Computed values

initially bare β-Si3N4(10-10), after replacing 2 N by 3 O at 1.5 places per nm², 1.32 nm² cell by r2SCAN+rVV10 (remark: a rebuilt layer, which a real surface needn't reach; from a provisional projection) -> mean ICOHP of the intact back bonds to N before the modification (surface Si bonded to 1 O of the added atoms) -7.81 eV, mean ICOHP of the intact back bonds to N after the modification (surface Si bonded to 1 O of the added atoms) -8.05 eV